| Compound | Space group | Case | Method | Remark | Orbital MR (B ⊥ I, Bλ = 100 T nm, three-axis average) [%] | Orbital MR (B ⊥ I, Bλ = 1000 T nm, three-axis average) [%] | Three-axis-averaged longitudinal orbital magnetoresistance at Bλ = 100 T·nm [%] | Three-axis-averaged longitudinal orbital magnetoresistance at Bλ = 1000 T·nm [%] |
|---|---|---|---|---|---|---|---|---|
| CsCl-type RuSi | Pm3̄m, #221 | r2SCAN-optimized geometry | PBEsol + Boltzmann transport with a constant mean free path | not checked against measurements | 3.0 | 58 | 2.3 | 29 |
| anti-CdI2-type Ti₂O | P3̄m1, #164 | r2SCAN-optimized geometry | r²SCAN + Boltzmann transport with a constant mean free path | not checked against measurements | 0.66 | 21 | 0.38 | 10 |
| Li₂IrIn | F4̄3m, #216 | r2SCAN-optimized geometry | r²SCAN + spin-orbit coupling + Boltzmann transport with a constant mean free path | not checked against measurements | 0.51 | 20 | 0.19 | 4.8 |
| C15 YIr₂ | - | r2SCAN-optimized geometry | r²SCAN + spin-orbit coupling + Boltzmann transport with a constant mean free path | not checked against measurements | 2.3 | 62 | 0.65 | 11 |
| α-W | - | r2SCAN-optimized geometry | LAK + Boltzmann transport with a constant mean free path | not checked against measurements | 0.99 | 31 | 0.043 | 0.62 |
| SrPdSn₃ | I4mm, #107 | r2SCAN-optimized geometry | r²SCAN + spin-orbit coupling + Boltzmann transport with a constant mean free path | not checked against measurements | 2.3 | 56 | 1.3 | 22 |
| LaNiGa₂ | Cmmm, #65 | crystal structure from r2SCAN, cell edges a, c, b in order of increasing length | PBEsol + Boltzmann transport with a constant mean free path | not checked against measurements | 2.3 | 56 | 1.2 | 25 |
| TaReSi | P6̄2m, #189 | r2SCAN-optimized geometry | r²SCAN + Boltzmann transport with a constant mean free path | not checked against measurements | 2.1 | 46 | 0.96 | 15 |
| Ba₃Rh₄Ge₁₆ | I4/mmm, #139 | r2SCAN-optimized geometry | HSE06 + Boltzmann transport with a constant mean free path | not checked against measurements | 7.7 | 150 | 3.1 | 36 |
| Pd₄S | P4̄2₁c, #114 | r2SCAN-optimized geometry | PBEsol + Boltzmann transport with a constant mean free path | not checked against measurements | 1.4 | 41 | 0.69 | 14 |
| Mg₃Ir | P6₃/mmc, #194 | r2SCAN-optimized geometry | r²SCAN + spin-orbit coupling + Boltzmann transport with a constant mean free path | not checked against measurements | 1.9 | 41 | 0.59 | 11 |
| LaAu₂Si₂ | I4/mmm, #139 | r2SCAN-optimized geometry | PBEsol + Boltzmann transport with a constant mean free path | not checked against measurements | 0.56 | 24 | 0.47 | 21 |
| LuIrGe | Pnma, #62 | r2SCAN cell and atomic positions, with c > a > b | HSE06 + Boltzmann transport with a constant mean free path | not checked against measurements | 1.3 | 54 | 0.40 | 9.8 |
| SrAl₂H₂ | P3̄m1, #164 | r2SCAN-optimized geometry | HSE06 + Boltzmann transport with a constant mean free path | not checked against measurements; its Fermi surface is small, so slight doping could change this greatly | 3.9 | 230 | 1.3 | 31 |
| HfSiTe | P4/nmm | r2SCAN structure | HSE06 + Boltzmann transport with a constant mean free path | not checked against measurements; without dispersion, so weakly bound layers or chains may lie too far apart | 3.2 | 96 | 2.9 | 59 |
| LaNi₂Ge₂ | I4/mmm, #139 | r2SCAN-optimized geometry | HSE06 + Boltzmann transport with a constant mean free path | not checked against measurements | 0.97 | 19 | 0.35 | 6.8 |